Simulation summary

Compound	Space group	Functional	Remark	Highest Γ-point phonon frequency [cm⁻¹]
RhPtW	I4mm	MACE-MPA-0 (machine-learned potential)	without LO-TO splitting	211
AuYSTe	R-3m	r2SCAN meta-GGA	without LO-TO splitting	284